Relaxed structures from a DFT study of a regular Si-O bond near the interface of HfO2 on Si(001)

They can include metastable forms and reference structures, such as a clean host or a free molecule. Learned potentials proposed many of the starting structures, and made any amorphous part.

A reaction's end (H6Hf39O90Si104), relaxed in r2SCAN:
239
Lattice="10.8885 0 0 0 10.8885 0 -0.3885 -0.5417 31.6355" pbc="T T T"
O 1.418 9.311 0.111
H 6.443 9.21 0.24
O 1.166 4.1 0.315
Si 5.022 10.828 0.3
Si 0.257 10.434 0.402
Si 2.431 3.08 0.528
Si 8.063 8.014 0.565
Si 7.504 3.084 0.684
Si 5.897 4.872 0.702
Si 10.86 5.161 0.681
Si 2.44 8.165 0.677
H 7.11 9.05 1.197
Si 6.538 1.228 1.722
Si 1.313 1.266 1.675
Si 9.556 9.377 1.784
Si 9.331 3.932 1.936
Si 4.039 4.043 1.923
Si 3.924 9.453 1.91
Si 6.819 6.58 1.966
Si 1.207 6.686 1.974
Si 8.065 10.769 3.039
Si 10.783 2.53 3.137
Si 2.575 -0.047 3.223
Si 5.283 2.56 3.247
Si 5.378 8.043 3.174
Si 2.656 5.38 3.268
Si 10.776 8.071 3.297
Si 8.114 5.301 3.392
Si 9.384 1.223 4.509
Si 1.247 3.953 4.522
Si 6.733 9.439 4.497
Si 3.937 1.252 4.628
Si 6.662 3.932 4.62
Si 3.985 6.755 4.604
Si 1.236 9.464 4.607
Si 9.448 6.718 4.676
Si 10.722 -0.095 5.936
Si 2.579 2.635 5.948
Si 8.059 2.585 5.931
Si -0.065 5.325 5.946
Si 8.041 8.099 5.94
Si 5.355 10.771 5.905
Si 5.312 5.345 5.95
Si 2.609 8.1 5.953
Si 6.689 1.244 7.304
Si 1.202 1.278 7.285
Si 3.94 3.998 7.319
Si 9.417 3.98 7.272
Si 1.263 6.709 7.318
Si 6.679 6.731 7.285
Si 3.982 9.444 7.291
Si 9.387 9.44 7.326
Si 2.594 -0.077 8.613
Si 8.059 5.367 8.609
Si 8.03 -0.097 8.698
Si 5.32 2.626 8.654
Si 10.758 2.644 8.658
Si 2.603 5.359 8.705
Si 5.312 8.074 8.656
Si 10.759 8.07 8.662
Si 3.919 1.273 10.006
Si 9.4 1.299 10.021
Si 1.215 3.994 10.049
Si 6.695 4.031 9.973
Si 3.975 6.728 10.047
Si 9.392 6.702 10.021
Si 6.639 9.431 10.042
Si 1.252 9.454 9.986
Si -0.092 -0.056 11.341
Si 8.051 2.704 11.348
Si 5.254 -0.083 11.383
Si 2.579 2.627 11.401
Si 5.343 5.348 11.381
Si -0.136 5.365 11.412
Si 7.986 8.033 11.37
Si 2.597 8.108 11.369
Si 6.604 1.39 12.627
Si 9.385 9.453 12.589
Si 3.965 3.994 12.729
Si 1.265 6.737 12.729
Si 1.224 1.281 12.799
Si 9.389 4.02 12.799
Si 6.654 6.684 12.814
Si 3.906 9.447 12.797
Si 8.009 0.005 13.804
Si 10.715 8.119 13.968
Si 5.298 2.664 14.139
Si 2.668 5.38 14.094
Si 5.245 8.047 14.143
Si 2.568 -0.066 14.204
Si -0.101 2.688 14.168
Si 8.02 5.332 14.216
Si 6.697 9.566 15.155
Si 9.255 1.288 15.293
Si 9.48 6.744 15.416
Si 1.137 9.395 15.447
Si 1.322 4.069 15.513
Si 3.978 1.285 15.571
Si 6.611 3.997 15.62
Si 3.937 6.696 15.636
Si 8.124 8.321 16.445
Si 10.333 10.58 16.566
Si 5.567 -0.031 16.749
Si 0.346 5.845 16.717
Si 1.998 7.589 16.663
Si 7.705 2.267 16.786
Si 2.916 2.948 16.889
Si 5.148 5.187 17.111
O 9.188 9.465 17.208
O 6.663 1.078 17.328
O 6.983 7.636 17.339
O 4.033 4.002 17.577
O 10.564 0.437 18.018
H 8.417 2.805 17.971
O 5 9.886 17.962
H 2.18 8.007 18.07
O -0.025 5.416 18.228
O 2.325 2.326 18.277
O 5.718 5.76 18.536
Hf 5.95 8.02 19.025
Hf 9.193 10.262 19.308
O 7.68 9.017 19.399
Hf 0.961 1.427 19.458
O 1.644 10.321 19.534
O 3.886 7.919 19.572
Hf 3.65 10.031 19.703
O 10.538 2.866 19.773
O 8.554 6.183 19.847
O 8.053 0.933 19.883
O 4.302 1.095 19.915
O 5.944 3.047 20.032
Hf 10.087 4.889 19.972
Hf 3.91 3.206 20.197
O 10.077 8.779 20.309
Hf 6.801 4.987 20.448
O 2.45 4.597 20.471
O 5.457 9.763 20.625
O 8.473 3.809 20.656
O 6.488 7.158 20.742
O 10.453 0.411 20.778
Hf 6.213 0.934 20.771
O 4.783 5.1 21.05
O 2.054 2.008 21.06
Hf 3.302 6.657 21.132
Hf 8.348 7.885 21.173
Hf 9.174 2.042 21.38
O 0.32 5.325 21.541
Hf 0.827 9.623 21.473
O 1.488 7.69 21.571
O 2.919 10.11 21.627
O 7.597 9.94 21.879
O 7.273 1.982 22.186
O 4.006 2.932 22.232
Hf 1.638 3.86 22.28
O 4.391 7.706 22.324
O 9.109 6.394 22.42
O -0.255 2.88 22.54
O 6.871 4.977 22.5
O 5.204 0.52 22.633
Hf 3.16 0.918 22.731
Hf 5.667 9.157 22.748
O 2.995 5.487 22.927
O 10.161 8.79 22.862
Hf 0.132 6.815 22.999
O 1.033 -0.178 23.245
Hf 4.976 4.59 23.219
O 7.386 8.009 23.24
O 9.191 0.822 23.393
O 2.008 2.315 23.679
Hf 8.587 9.809 23.713
Hf 7.807 6.053 24.021
Hf 6.739 1.536 24.096
Hf 0.169 1.552 24.081
O 0.833 5.102 24.066
O 1.605 7.788 24.333
O 5.912 3.288 24.41
O 6.635 10.404 24.412
O 3.258 -0.211 24.461
O 5.708 6.043 24.513
O 4.941 8.627 24.746
O 9.906 6.72 24.846
Hf 2.583 6.063 24.96
O 3.63 4.311 25.079
O 8.523 4.477 25.23
Hf 1.583 9.646 25.232
O 0.204 2.936 25.529
O 5.086 1.364 25.577
O 8.79 9.676 25.709
O 0.668 0.478 25.785
O 7.952 1.571 25.766
Hf 10.506 4.888 25.785
O 7.625 7.093 25.841
Hf 4.715 10.309 25.877
Hf 5.657 7.309 26.105
Hf 4.373 3.052 26.365
O 3.658 6.881 26.484
O 1.4 5.755 26.569
Hf 9.37 7.832 26.578
O 0.275 8.808 26.699
O 2.962 9.559 26.736
Hf 7.796 3.339 26.859
O 5.937 4.234 26.886
O 6.166 9.238 27.054
Hf 7.946 -0.095 27.312
Hf 0.44 1.899 27.348
O 2.48 2.763 27.309
O 9.772 3.468 27.372
O 9.865 6.069 27.53
O 4.437 0.357 27.902
O 9.744 0.583 27.871
O 7.024 1.743 28.012
O 6.131 6.763 28.141
Hf 2.41 6.795 28.16
O 8.847 8.973 28.218
O 1.358 0.302 28.515
O 4.693 3.003 28.725
O 3.695 5.358 28.711
Hf -0.147 9.794 28.678
O 7.818 4.36 28.756
Hf 3.014 10.008 28.768
Hf 5.85 4.912 28.876
Hf 10.114 4.705 29.035
O 4.168 8.367 28.987
O 1.533 8.547 28.984
O 0.524 3.053 29.094
Hf 2.495 3.702 29.12
O 6.82 -0.413 29.199
Hf 5.552 1.211 29.24
O 1.213 5.46 29.186
Hf 6.214 8.511 29.2
O 4.062 0.097 30.544
O 7.416 7.522 30.598
O 10.225 10.233 30.558
O 2.786 2.548 30.722
H 7.377 2.245 30.847
O 5.415 4.852 30.811
O 9.772 5.142 30.955
H 2.741 6.955 31.172
O 5.466 9.07 31.156

A reaction's end (H6Hf39O90Si104), relaxed in r2SCAN:
239
Lattice="10.8885 0 0 0 10.8885 0 -0.3885 -0.5417 31.6355" pbc="T T T"
H 8.568 0.975 0.18
O 1.384 9.324 0.179
O 1.18 4.14 0.271
Si 7.646 8.393 0.386
Si 0.205 10.441 0.397
Si 5.367 10.719 0.429
Si 2.403 3.076 0.542
Si 10.864 5.189 0.646
Si 7.386 3.23 0.748
Si 5.796 5.019 0.734
Si 2.433 8.188 0.71
Si 1.238 1.308 1.669
Si 9.346 9.473 1.692
Si 6.519 1.359 1.85
Si 9.288 4.029 1.91
Si 3.957 4.12 1.934
Si 6.692 6.819 1.904
Si 3.944 9.504 1.889
Si 1.139 6.738 1.975
Si 8.018 -0.01 3.099
Si 10.717 2.601 3.13
Si 2.552 0.015 3.174
Si 5.289 8.138 3.246
Si 10.63 8.146 3.206
Si 5.202 2.672 3.29
Si 2.575 5.441 3.288
Si 8.045 5.475 3.29
Si 9.354 1.306 4.538
Si 1.179 4.009 4.532
Si 1.158 9.522 4.521
Si 6.676 9.528 4.532
Si 3.868 1.318 4.631
Si 6.624 4.069 4.575
Si 3.911 6.809 4.627
Si 9.38 6.801 4.656
Si 5.292 -0.035 5.921
Si 10.699 -0.036 5.922
Si 8.003 2.691 5.904
Si 10.753 5.396 5.932
Si 2.519 8.171 5.925
Si 7.99 8.172 5.947
Si 2.517 2.694 5.957
Si 5.267 5.42 5.956
Si 1.159 1.33 7.294
Si 6.64 1.335 7.291
Si 3.898 4.056 7.314
Si 9.364 4.051 7.271
Si 1.201 6.773 7.307
Si 6.633 6.8 7.292
Si 3.911 9.505 7.275
Si 9.354 9.506 7.318
Si 2.55 -0.022 8.622
Si 8.011 5.43 8.615
Si 5.254 8.138 8.646
Si 7.989 -0.024 8.676
Si 5.274 2.69 8.66
Si 10.708 2.702 8.651
Si 2.555 5.421 8.688
Si 10.711 8.13 8.664
Si 3.885 1.324 10.01
Si 9.361 1.352 10.018
Si 1.178 4.046 10.037
Si 6.657 4.085 9.977
Si 3.934 6.779 10.04
Si 9.353 6.757 10.025
Si 1.214 9.502 9.99
Si 6.6 9.493 10.022
Si -0.13 -0.007 11.34
Si 8.015 2.752 11.348
Si 5.225 -0.034 11.382
Si 2.542 2.678 11.397
Si 5.305 5.399 11.38
Si 10.72 5.411 11.407
Si 7.944 8.09 11.362
Si 2.562 8.152 11.369
Si 6.58 1.429 12.628
Si 9.354 9.495 12.588
Si 3.936 4.034 12.728
Si 1.24 6.771 12.728
Si 1.193 1.324 12.796
Si 9.364 4.06 12.796
Si 6.623 6.73 12.81
Si 3.882 9.486 12.792
Si 7.987 0.047 13.81
Si 10.688 8.149 13.96
Si 5.271 2.696 14.136
Si 2.646 5.415 14.099
Si 5.219 8.085 14.145
Si 2.543 -0.03 14.195
Si -0.127 2.727 14.171
Si 7.996 5.37 14.209
Si 6.684 9.594 15.153
Si 9.239 1.321 15.305
Si 9.47 6.765 15.414
Si 1.121 9.419 15.432
Si 1.313 4.091 15.52
Si 3.963 1.303 15.568
Si 6.596 4.022 15.61
Si 3.923 6.725 15.644
Si 8.114 8.342 16.434
Si 10.327 10.601 16.558
Si 0.339 5.865 16.721
Si 1.983 7.62 16.664
Si 5.555 -0.016 16.751
Si 7.683 2.292 16.793
Si 2.913 2.962 16.895
Si 5.145 5.203 17.108
O 9.18 9.485 17.199
O 6.637 1.106 17.333
O 6.977 7.648 17.326
O 4.032 4.017 17.576
O 10.588 0.427 18.02
H 8.383 2.837 17.982
O 5.004 9.888 17.962
H 2.16 8.051 18.069
O -0.013 5.414 18.231
O 2.354 2.322 18.292
O 5.736 5.755 18.534
Hf 5.974 7.998 19.033
Hf 9.227 10.229 19.306
O 7.717 8.98 19.402
Hf 0.993 1.395 19.461
O 1.671 10.291 19.537
O 3.908 7.886 19.574
Hf 3.676 9.996 19.701
O 10.574 2.837 19.784
O 8.575 6.148 19.84
O 8.085 0.898 19.879
O 4.328 1.058 19.929
O 5.974 3.011 20.024
Hf 10.112 4.857 19.971
Hf 3.939 3.166 20.197
O 10.115 8.741 20.299
Hf 6.829 4.954 20.438
O 2.48 4.555 20.48
O 5.489 9.724 20.618
O 8.503 3.774 20.655
O 6.517 7.128 20.746
O 10.486 0.375 20.783
Hf 6.246 0.895 20.769
O 4.815 5.058 21.047
O 2.085 1.966 21.068
Hf 3.338 6.614 21.132
Hf 8.385 7.848 21.168
Hf 9.21 2.008 21.381
O 0.35 5.276 21.543
Hf 0.859 9.577 21.473
O 1.522 7.644 21.572
O 2.951 10.068 21.631
O 7.628 9.897 21.88
O 7.309 1.941 22.18
O 4.05 2.878 22.234
Hf 1.665 3.807 22.281
O 4.42 7.668 22.325
O 9.142 6.348 22.41
O 6.902 4.943 22.488
O 5.248 0.468 22.64
O -0.222 2.824 22.558
Hf 3.204 0.868 22.738
Hf 5.702 9.111 22.748
O 10.188 8.736 22.846
O 3.038 5.433 22.929
Hf 0.165 6.765 22.996
Hf 5.021 4.527 23.217
O 7.421 7.964 23.242
O 1.077 -0.249 23.261
O 9.224 0.773 23.396
O 2.044 2.257 23.68
Hf 8.626 9.758 23.712
Hf 7.84 6.008 24.011
Hf 0.214 1.478 24.088
Hf 6.793 1.492 24.093
O 0.869 5.04 24.057
O 1.646 7.73 24.338
O 5.996 3.251 24.399
O 6.682 10.358 24.429
O 3.313 -0.25 24.486
O 5.731 5.994 24.509
O 4.976 8.592 24.749
O 9.94 6.655 24.833
Hf 2.624 5.992 24.944
O 3.671 4.239 25.087
O 8.552 4.42 25.209
Hf 1.674 9.579 25.257
O 0.259 2.859 25.541
O 5.137 1.341 25.59
O 8.877 9.618 25.7
O 0.733 0.396 25.795
O 8.003 1.517 25.765
Hf 10.523 4.803 25.765
O 7.658 7.042 25.838
Hf 4.798 10.277 25.891
Hf 5.681 7.256 26.094
Hf 4.39 2.998 26.407
O 1.418 5.657 26.542
O 3.667 6.834 26.483
Hf 9.414 7.769 26.564
O 0.365 8.695 26.721
Hf 7.806 3.293 26.849
O 3.071 9.492 26.781
O 5.946 4.189 26.899
O 6.242 9.198 27.043
Hf 8.025 -0.131 27.306
O 2.521 2.696 27.345
Hf 0.493 1.828 27.361
O 9.784 3.385 27.356
O 9.902 5.993 27.507
O 4.514 0.328 27.938
O 9.832 0.5 27.868
O 7.113 1.705 28.022
Hf 2.342 6.666 28.111
O 6.129 6.731 28.11
O 8.911 8.898 28.206
O 1.456 0.222 28.536
O 7.835 4.33 28.744
O 3.685 5.288 28.67
Hf -0.038 9.71 28.654
O 4.745 2.954 28.776
Hf 3.146 9.934 28.806
Hf 5.864 4.892 28.89
Hf 10.1 4.63 29.02
O 1.67 8.46 28.992
O 0.541 2.977 29.092
O 6.954 -0.443 29.181
Hf 2.517 3.623 29.159
O 1.211 5.369 29.182
O 4.405 8.452 29.249
Hf 6.383 8.479 29.172
Hf 5.651 1.172 29.281
O 7.496 7.363 30.497
O 10.29 10.169 30.497
O 4.439 -0.025 30.648
O 2.784 2.437 30.748
O 5.349 4.893 30.805
H 7.135 2.386 30.886
O 9.778 5.13 30.911
H 8.444 0.22 31.15
H 2.701 6.959 31.197
O 6.104 9.036 31.588

A reaction's end (H6Hf39O90Si104), relaxed in r2SCAN:
239
Lattice="10.8885 0 0 0 10.8885 0 -0.3885 -0.5417 31.6355" pbc="T T T"
O 1.318 9.337 0.164
O 1.171 4.136 0.263
Si 7.629 8.38 0.39
Si 0.158 10.478 0.399
Si 5.347 10.704 0.431
Si 2.401 3.08 0.535
Si 10.864 5.196 0.645
Si 5.795 4.99 0.734
Si 2.382 8.21 0.693
Si 7.385 3.186 0.764
Si 1.231 1.315 1.673
Si 9.317 9.48 1.692
Si 6.507 1.329 1.859
Si 9.284 4.026 1.901
Si 3.951 4.113 1.938
Si 6.68 6.801 1.903
Si 3.914 9.498 1.882
Si 1.129 6.742 1.978
Si 8.002 -0.02 3.113
Si 10.71 2.606 3.132
Si 2.539 0.016 3.176
Si 5.27 8.128 3.236
Si 10.615 8.152 3.202
Si 5.193 2.66 3.292
Si 2.569 5.443 3.287
Si 8.038 5.466 3.289
Si 9.345 1.306 4.538
Si 1.172 4.012 4.533
Si 1.146 9.522 4.521
Si 6.655 9.517 4.533
Si 3.857 1.314 4.636
Si 6.616 4.062 4.574
Si 3.902 6.806 4.631
Si 9.369 6.801 4.652
Si 5.28 -0.041 5.924
Si 10.689 -0.036 5.924
Si 7.995 2.688 5.907
Si 10.745 5.398 5.931
Si 2.508 8.17 5.925
Si 7.977 8.165 5.947
Si 2.508 2.694 5.958
Si 5.26 5.415 5.956
Si 1.15 1.328 7.295
Si 6.632 1.33 7.292
Si 9.357 4.05 7.271
Si 3.89 4.053 7.315
Si 1.193 6.772 7.309
Si 6.624 6.794 7.295
Si 3.901 9.501 7.279
Si 9.343 9.502 7.316
Si 2.542 -0.023 8.625
Si 8.005 5.427 8.618
Si 5.246 8.134 8.648
Si 7.982 -0.027 8.678
Si 5.267 2.686 8.661
Si 10.701 2.701 8.652
Si 2.549 5.419 8.69
Si 10.703 8.129 8.665
Si 3.879 1.321 10.013
Si 9.354 1.349 10.019
Si 1.172 4.043 10.039
Si 6.651 4.081 9.98
Si 3.927 6.775 10.043
Si 9.347 6.754 10.027
Si 1.206 9.5 9.993
Si 6.593 9.489 10.024
Si -0.136 -0.009 11.343
Si 5.22 -0.037 11.385
Si 2.537 2.676 11.4
Si 8.01 2.749 11.351
Si 5.299 5.397 11.383
Si 10.715 5.409 11.41
Si 7.938 8.088 11.365
Si 2.556 8.15 11.372
Si 6.576 1.426 12.632
Si 9.349 9.493 12.591
Si 3.932 4.032 12.732
Si 1.236 6.769 12.732
Si 1.189 1.322 12.8
Si 9.36 4.058 12.799
Si 6.619 6.727 12.813
Si 3.877 9.484 12.795
Si 7.984 0.045 13.814
Si 10.685 8.146 13.964
Si 5.268 2.694 14.14
Si 2.644 5.413 14.103
Si 5.215 8.083 14.149
Si 2.539 -0.032 14.199
Si -0.129 2.725 14.175
Si 7.993 5.369 14.212
Si 6.682 9.591 15.157
Si 9.238 1.318 15.309
Si 9.468 6.763 15.419
Si 1.118 9.416 15.436
Si 1.312 4.089 15.524
Si 3.962 1.3 15.572
Si 6.594 4.02 15.614
Si 3.921 6.722 15.649
Si 8.112 8.339 16.439
Si 10.326 10.598 16.564
Si 0.338 5.862 16.726
Si 1.982 7.617 16.669
Si 5.555 -0.019 16.756
Si 7.682 2.29 16.797
Si 2.913 2.96 16.899
Si 5.146 5.201 17.114
O 9.178 9.483 17.205
O 6.636 1.104 17.337
O 6.976 7.645 17.33
O 4.033 4.014 17.581
O 10.588 0.422 18.027
H 8.381 2.835 17.986
O 5.006 9.885 17.966
H 2.161 8.049 18.074
O -0.012 5.41 18.236
O 2.353 2.319 18.295
O 5.738 5.752 18.541
Hf 5.98 7.994 19.042
Hf 9.229 10.225 19.315
O 7.724 8.971 19.407
Hf 0.997 1.391 19.467
O 1.677 10.289 19.542
O 3.914 7.885 19.58
Hf 3.682 9.994 19.706
O 10.575 2.832 19.788
O 8.58 6.141 19.849
O 8.086 0.893 19.889
O 4.331 1.058 19.933
O 5.979 3.007 20.034
Hf 10.118 4.851 19.978
Hf 3.942 3.165 20.202
O 10.122 8.736 20.305
O 2.487 4.555 20.485
Hf 6.836 4.95 20.451
O 5.499 9.725 20.622
O 8.508 3.768 20.665
O 10.49 0.37 20.789
Hf 6.247 0.9 20.777
O 6.524 7.124 20.756
O 2.09 1.965 21.071
O 4.822 5.056 21.055
Hf 3.344 6.614 21.138
Hf 8.393 7.844 21.178
Hf 9.214 2.002 21.389
O 0.356 5.271 21.549
Hf 0.866 9.573 21.478
O 1.529 7.64 21.578
O 2.958 10.063 21.635
O 7.646 9.881 21.885
O 7.315 1.937 22.194
O 4.053 2.877 22.237
Hf 1.673 3.805 22.288
O 4.427 7.667 22.333
O 9.15 6.341 22.42
O 6.91 4.929 22.502
O 5.252 0.463 22.646
O -0.215 2.821 22.562
Hf 3.208 0.861 22.746
Hf 5.716 9.106 22.752
O 3.043 5.437 22.931
O 10.199 8.73 22.853
Hf 0.173 6.761 23.003
Hf 5.021 4.528 23.221
O 1.086 -0.247 23.262
O 7.432 7.955 23.253
O 9.232 0.767 23.404
O 2.053 2.255 23.685
Hf 8.636 9.75 23.723
Hf 7.853 6 24.024
Hf 0.221 1.476 24.09
Hf 6.803 1.482 24.108
O 0.879 5.039 24.065
O 1.651 7.732 24.343
O 5.964 3.232 24.417
O 6.698 10.351 24.424
O 3.32 -0.254 24.497
O 5.749 5.987 24.517
O 9.954 6.652 24.847
O 4.992 8.586 24.756
Hf 2.632 5.999 24.952
O 3.678 4.251 25.079
O 8.566 4.411 25.224
Hf 1.677 9.575 25.269
O 0.272 2.86 25.541
O 5.166 1.315 25.608
O 8.881 9.609 25.714
O 0.747 0.397 25.793
O 8.016 1.513 25.776
Hf 10.539 4.802 25.777
O 7.675 7.036 25.849
Hf 4.799 10.263 25.905
Hf 5.699 7.25 26.1
Hf 4.43 3.002 26.374
O 3.683 6.837 26.486
O 1.434 5.664 26.554
Hf 9.431 7.764 26.583
O 0.37 8.706 26.736
O 3.069 9.485 26.793
Hf 7.834 3.284 26.872
O 5.976 4.188 26.903
O 6.251 9.191 27.055
Hf 8.04 -0.139 27.323
O 2.567 2.683 27.32
Hf 0.526 1.824 27.353
O 9.811 3.375 27.373
O 9.92 5.982 27.527
O 9.854 0.497 27.863
O 4.523 0.308 27.951
O 7.13 1.695 28.037
Hf 2.368 6.674 28.126
O 6.148 6.728 28.115
O 8.926 8.898 28.225
O 1.463 0.22 28.555
O 3.72 5.293 28.663
Hf -0.044 9.72 28.693
O 4.768 2.947 28.776
O 7.852 4.322 28.757
Hf 3.145 9.931 28.82
Hf 5.889 4.887 28.893
Hf 10.143 4.615 29.035
O 1.66 8.464 29.01
O 0.616 2.98 29.064
Hf 2.576 3.615 29.139
O 6.959 -0.453 29.201
O 1.248 5.367 29.191
O 4.387 8.42 29.239
Hf 6.37 8.473 29.181
Hf 5.661 1.159 29.286
H 9.702 2.131 30.218
H 9.006 2.401 30.229
O 7.481 7.35 30.501
O 10.225 10.252 30.516
O 4.425 -0.044 30.645
O 2.801 2.444 30.752
O 5.356 4.867 30.807
H 7.103 2.307 30.906
O 9.8 5.167 30.91
H 2.65 6.988 31.178
O 6.082 9.018 31.589

A reaction's end (H6Hf39O90Si104), relaxed in r2SCAN:
239
Lattice="10.8885 0 0 0 10.8885 0 -0.3885 -0.5417 31.6355" pbc="T T T"
O 1.316 9.321 0.15
H 7.281 9.949 0.242
O 1.197 4.099 0.344
Si 0.166 10.466 0.412
Si 5.222 10.872 0.392
Si 8.281 7.766 0.521
Si 2.438 3.061 0.559
Si 7.464 3.172 0.741
Si 5.863 4.967 0.726
Si 10.858 5.131 0.661
H 9.437 6.869 0.71
Si 2.387 8.198 0.674
Si 1.26 1.292 1.684
Si 3.925 9.502 1.843
Si 9.352 9.496 1.762
Si 6.494 1.376 1.861
Si 4.001 4.112 1.935
Si 9.303 4 1.967
Si 1.13 6.728 1.953
Si 6.731 6.745 1.953
Si 7.985 -0.006 3.111
Si 2.562 -0.008 3.186
Si 10.746 2.579 3.155
Si 5.305 8.139 3.193
Si 10.664 8.149 3.236
Si 5.217 2.682 3.327
Si 2.593 5.443 3.264
Si 8.046 5.415 3.362
Si 9.357 1.293 4.545
Si 1.206 4.007 4.532
Si 6.669 9.51 4.532
Si 3.879 1.304 4.638
Si 6.636 4.036 4.643
Si 3.933 6.81 4.603
Si 1.185 9.507 4.554
Si 9.396 6.79 4.666
Si 5.301 -0.05 5.93
Si 10.703 -0.05 5.931
Si 8.023 2.662 5.944
Si 10.775 5.388 5.939
Si 2.55 8.155 5.937
Si 7.996 8.16 5.949
Si 2.532 2.686 5.962
Si 5.271 5.421 5.967
Si 1.165 1.325 7.296
Si 6.652 1.309 7.312
Si 3.906 4.05 7.323
Si 9.384 4.044 7.284
Si 1.222 6.761 7.316
Si 6.642 6.794 7.302
Si 3.926 9.494 7.291
Si 9.36 9.492 7.326
Si 2.557 -0.028 8.626
Si 8.024 5.423 8.621
Si 8.001 -0.043 8.695
Si 5.286 2.681 8.665
Si 10.723 2.694 8.663
Si 2.567 5.409 8.703
Si 5.269 8.131 8.661
Si 10.724 8.118 8.668
Si 3.893 1.317 10.015
Si 9.372 1.344 10.027
Si 6.668 4.077 9.983
Si 9.364 6.749 10.031
Si 1.222 9.495 9.995
Si 6.612 9.481 10.041
Si 1.189 4.037 10.051
Si 3.945 6.77 10.05
Si -0.12 -0.014 11.348
Si 5.233 -0.04 11.389
Si 2.553 2.67 11.407
Si 8.026 2.745 11.354
Si 5.316 5.391 11.388
Si 10.729 5.404 11.416
Si 2.571 8.146 11.374
Si 7.957 8.079 11.374
Si 6.588 1.425 12.635
Si 9.364 9.489 12.596
Si 3.947 4.028 12.736
Si 1.249 6.767 12.734
Si 1.203 1.317 12.804
Si 9.372 4.054 12.804
Si 6.634 6.721 12.819
Si 3.89 9.481 12.798
Si 7.995 0.041 13.815
Si 10.698 8.145 13.968
Si 5.281 2.692 14.144
Si 2.655 5.411 14.104
Si 2.552 -0.035 14.203
Si -0.118 2.721 14.177
Si 8.005 5.363 14.218
Si 5.228 8.08 14.15
Si 6.691 9.59 15.158
Si 9.246 1.317 15.308
Si 9.477 6.762 15.421
Si 1.129 9.415 15.44
Si 1.32 4.088 15.523
Si 3.972 1.301 15.574
Si 6.604 4.018 15.621
Si 3.93 6.721 15.648
Si 8.12 8.338 16.441
Si 10.335 10.599 16.562
Si 0.346 5.863 16.725
Si 1.991 7.615 16.67
Si 5.562 -0.019 16.755
Si 7.691 2.287 16.799
Si 2.919 2.96 16.898
Si 5.149 5.201 17.114
O 9.187 9.483 17.203
O 6.647 1.1 17.339
O 6.984 7.646 17.334
O 4.035 4.017 17.578
O 10.591 0.431 18.022
H 8.393 2.831 17.988
O 5.008 9.885 17.964
H 2.169 8.045 18.075
O -0.01 5.415 18.235
O 2.352 2.32 18.29
O 5.736 5.758 18.541
Hf 5.974 8.002 19.036
Hf 9.23 10.235 19.306
O 7.715 8.99 19.405
Hf 0.994 1.403 19.465
O 1.671 10.298 19.537
O 3.908 7.888 19.578
Hf 3.675 10 19.701
O 10.572 2.844 19.787
O 8.572 6.155 19.841
O 8.086 0.903 19.88
O 4.334 1.061 19.927
O 5.976 3.019 20.023
Hf 10.109 4.864 19.974
Hf 3.947 3.169 20.213
O 10.114 8.746 20.3
Hf 6.827 4.959 20.444
O 2.485 4.559 20.487
O 5.486 9.724 20.621
O 8.501 3.782 20.663
O 10.486 0.382 20.781
Hf 6.249 0.887 20.769
O 6.516 7.135 20.751
O 2.093 1.973 21.07
O 4.816 5.063 21.059
Hf 3.338 6.619 21.138
Hf 8.382 7.857 21.168
Hf 9.206 2.013 21.382
O 0.349 5.288 21.541
Hf 0.86 9.585 21.473
O 1.522 7.652 21.579
O 2.953 10.072 21.629
O 7.619 9.91 21.884
O 7.301 1.947 22.178
O 4.067 2.876 22.248
Hf 1.662 3.819 22.283
O 4.415 7.675 22.333
O 9.137 6.36 22.409
O 6.9 4.953 22.497
O 5.243 0.464 22.642
O -0.222 2.836 22.555
Hf 3.197 0.868 22.745
O 10.185 8.75 22.847
Hf 5.697 9.116 22.757
O 3.042 5.439 22.933
Hf 0.158 6.778 22.997
O 1.079 -0.233 23.25
Hf 5.024 4.536 23.233
O 7.42 7.979 23.247
O 9.23 0.778 23.379
O 2.044 2.266 23.678
Hf 8.623 9.771 23.713
Hf 7.829 6.028 24.013
Hf 0.213 1.486 24.078
Hf 6.767 1.498 24.083
O 0.868 5.055 24.05
O 1.638 7.737 24.348
O 6.025 3.277 24.432
O 6.676 10.364 24.438
O 3.298 -0.263 24.486
O 5.719 6.014 24.518
O 9.931 6.673 24.831
O 4.973 8.592 24.764
Hf 2.629 6.003 24.947
O 3.665 4.241 25.081
O 8.552 4.433 25.185
Hf 1.662 9.578 25.272
O 5.101 1.349 25.549
O 0.263 2.868 25.53
O 7.997 1.52 25.738
Hf 10.516 4.808 25.746
O 8.873 9.618 25.702
O 0.714 0.396 25.785
O 7.647 7.039 25.855
Hf 4.788 10.283 25.892
Hf 5.678 7.273 26.127
Hf 4.373 2.999 26.403
O 1.412 5.656 26.531
O 3.661 6.833 26.503
Hf 9.406 7.774 26.576
Hf 7.766 3.315 26.799
O 0.351 8.703 26.753
O 3.06 9.489 26.785
O 5.907 4.234 26.89
O 6.24 9.226 27.051
Hf 7.996 -0.118 27.282
Hf 0.473 1.82 27.346
O 2.506 2.7 27.33
O 9.748 3.351 27.326
O 9.894 5.983 27.481
O 4.483 0.355 27.909
O 9.81 0.49 27.863
O 7.049 1.73 27.956
Hf 2.301 6.67 28.111
O 6.123 6.776 28.162
O 8.881 8.891 28.226
O 1.421 0.226 28.546
O 7.813 4.34 28.699
O 3.66 5.323 28.71
Hf -0.078 9.728 28.697
O 4.716 2.981 28.756
Hf 3.127 9.949 28.81
Hf 5.847 4.917 28.876
Hf 10.076 4.582 28.972
O 1.66 8.47 29.008
O 0.532 2.962 29.069
Hf 2.498 3.634 29.145
O 6.949 -0.387 29.169
Hf 5.618 1.198 29.243
O 1.176 5.364 29.165
Hf 6.427 8.516 29.25
O 4.444 8.545 29.305
O 10.199 10.228 30.533
O 4.274 0.106 30.616
O 7.519 7.416 30.585
O 2.781 2.485 30.746
O 5.411 4.871 30.807
H 7.294 2.267 30.905
O 9.785 4.905 30.871
H 2.653 6.981 31.155
O 6.041 9.315 31.422
